Calculated properties

MgNiRh4Ga2 (P4/mmm) | r2SCAN | bulk modulus B_0: 196 GPa